Within PBEsol ΔSCF on r2SCAN+rVV10 geometries, a Si atom (bonded to 3 Cl and Si, and to 2 O of the surface) of intact adsorbed Si2Cl6 on clean m-HfO2(001) (coverage 0.95 × 10¹⁴ cm⁻²) (remark: not checked against measurements; the surface is metastable, as it has a lower form; at best metastable, as a reacted form is lower) is found to have a core-level Si 2p3/2 binding-energy shift (relative to Si bonded to 3 Cl and Si in gaseous Si2Cl6) of -1.50 eV. A Si atom (in SiH2; bonded to 2 H, and to 2 O of the surface) of reacted SiH2Cl2 (split into SiH2 (on O) and 2 × Cl (on La)) on hydroxyl-covered hexagonal La2O3(0001) bearing 10.0 OH groups per square nanometer (coverage 0.83 × 10¹⁴ cm⁻²) was studied in PBEsol ΔSCF on r2SCAN+rVV10 geometries (remark: not checked against measurements; one of several forms of this termination; the surface is metastable, as it has a lower form; other products may be lower; a little less sure, as it converged slowly), where its core-level Si 2p3/2 binding-energy shift (relative to Si bonded to 2 H and 2 Cl in gaseous SiH2Cl2) equals -2.66 eV. A Si atom (bonded to 2 H and 2 N, and to N of the surface) of intact adsorbed SiH2(NEt2)2 on bare (0001) β-Si3N4 (coverage 0.67 × 10¹⁴ cm⁻²) was studied in r2SCAN ΔSCF on r2SCAN+rVV10 geometries (remark: not checked against measurements; the surface is metastable, as it has a lower form; partly dissociated, with a bond stretched by over 18%; at best metastable, as a reacted form is lower), where its core-level Si 2p3/2 binding-energy shift (relative to Si bonded to 2 H and 2 N in gaseous SiH2(NEt2)2) equals 0.64 eV, its initial-state part of the Si 2p3/2 shift (relative to Si bonded to 2 H and 2 N in gaseous SiH2(NEt2)2) equals 1.95 eV and its final-state (screening) part of the Si 2p3/2 shift (relative to Si bonded to 2 H and 2 N in gaseous SiH2(NEt2)2) equals -1.31 eV. Within PBEsol ΔSCF on r2SCAN+rVV10 geometries, a Si atom (bonded to H and 3 C) of intact adsorbed SiHMe3 on pristine (101) facet of anatase TiO2 (coverage 0.86 × 10¹⁴ cm⁻²) (remark: not checked against measurements) is found to have a core-level Si 2p3/2 binding-energy shift (relative to Si bonded to H and 3 C in gaseous SiHMe3) of -0.21 eV. Within r2SCAN ΔSCF on r2SCAN+rVV10 geometries, a Si atom (bonded to 2 H and 2 Cl, and to O of the surface) of intact adsorbed SiH2Cl2 on AlN(10-10) with coadsorbed OH and H, one on each first-layer Al and N atom, respectively (coverage 1.08 × 10¹⁴ cm⁻²) (remark: not checked against measurements; the surface is metastable, as it has a lower form) is found to have a core-level Si 2p3/2 binding-energy shift (relative to Si bonded to 2 H and 2 Cl in gaseous SiH2Cl2) of -1.96 eV, an initial-state part of the Si 2p3/2 shift (relative to Si bonded to 2 H and 2 Cl in gaseous SiH2Cl2) of -0.80 eV and a final-state (screening) part of the Si 2p3/2 shift (relative to Si bonded to 2 H and 2 Cl in gaseous SiH2Cl2) of -1.16 eV. A Si atom (in SiH3; bonded to 3 H, and to 3 Ni of the surface) of the adsorbed product of the step SiH4 → SiH3* + H* on clean Ni(111) (coverage 1.20 × 10¹⁴ cm⁻²) was studied in r2SCAN ΔSCF on r2SCAN+rVV10 geometries (remark: not checked against measurements; the product may have lower forms), where its core-level Si 2p3/2 binding-energy shift (relative to Si bonded to 4 H in gaseous SiH4, after adding the adsorbate-free surface's work function) equals -2.40 eV, its initial-state part of the Si 2p3/2 shift (relative to Si bonded to 4 H in gaseous SiH4, after adding the adsorbate-free surface's work function) equals 1.38 eV and its final-state (screening) part of the Si 2p3/2 shift (relative to Si bonded to 4 H in gaseous SiH4, after adding the adsorbate-free surface's work function) equals -3.78 eV. Within r2SCAN ΔSCF on r2SCAN+rVV10 geometries, a Si atom (bonded to 2 H and 2 N, and to N of the surface) of intact adsorbed SiH2(NEt2)2 on clean (100) facet of the cubic polymorph of TaN (distorted structure) (coverage 0.65 × 10¹⁴ cm⁻²) (remark: not checked against measurements; the thin slab distorts; the surface is metastable, as it has a lower form; the slab is probably too thin, so it may be 0.4 eV off) is found to have a core-level Si 2p3/2 binding-energy shift (relative to Si bonded to 2 H and 2 N in gaseous SiH2(NEt2)2, after adding the adsorbate-free surface's work function) of -0.60 eV, an initial-state part of the Si 2p3/2 shift (relative to Si bonded to 2 H and 2 N in gaseous SiH2(NEt2)2, after adding the adsorbate-free surface's work function) of 1.97 eV and a final-state (screening) part of the Si 2p3/2 shift (relative to Si bonded to 2 H and 2 N in gaseous SiH2(NEt2)2, after adding the adsorbate-free surface's work function) of -2.57 eV. A Si atom (in ClH2Si; bonded to 2 H and Cl, and to N of the surface) of the adsorbed product of the step N-H* + SiH2Cl2 → N-SiH2Cl* + HCl on TiN(111), with a full layer of NH in the places of the next N (coverage 1.08 per nm²) was studied in r2SCAN ΔSCF on r2SCAN+rVV10 geometries (remark: not checked against measurements; an idealized termination; the product may have lower forms), where its core-level Si 2p3/2 binding-energy shift (relative to Si bonded to 2 H and 2 Cl in gaseous SiH2Cl2, after adding the adsorbate-free surface's work function) equals -4.71 eV, its initial-state part of the Si 2p3/2 shift (relative to Si bonded to 2 H and 2 Cl in gaseous SiH2Cl2, after adding the adsorbate-free surface's work function) equals -2.37 eV and its final-state (screening) part of the Si 2p3/2 shift (relative to Si bonded to 2 H and 2 Cl in gaseous SiH2Cl2, after adding the adsorbate-free surface's work function) equals -2.34 eV.